| Crystal | Space group | Theory | Hole mass (harmonic mean over directions) [m_e] |
|---|---|---|---|
| BaHgNaSb | No. 216 | WC | 1.507 |